Simulation summary

BeAl2SiN4 (I-42m) | PET-OMat-S (machine-learned potential) | Voigt–Reuss–Hill shear modulus: 141.4 GPa | Young's modulus (Voigt–Reuss–Hill average): 344.4 GPa | second-order elastic constant C11: 317.1 GPa | second-order elastic constant C12: 141.3 GPa | second-order elastic constant C13: 144.2 GPa | second-order elastic constant C33: 341.1 GPa
InYSn2 (P4/mmm) | PET-MAD-S 1.6 (machine-learned potential) | Voigt–Reuss–Hill shear modulus: 15.78 GPa | Young's modulus (Voigt–Reuss–Hill average): 43.04 GPa | second-order elastic constant C11: 61.23 GPa | second-order elastic constant C12: 50.36 GPa | second-order elastic constant C13: 41.84 GPa | second-order elastic constant C33: 85.78 GPa